an O vacancy with added 2 H near the interface of amorphous Al2O3 on amorphous InGa3Zn2O8, 0.4 Å into the amorphous Al2O3 from interface 2
functional: HSE06
remark: one site in one model; a metastable level; includes a wider rearrangement of the stack; this method missed its lab check
(+1/0) charge transition level above the a-InGa3Zn2O8 VBM: 1.18 eV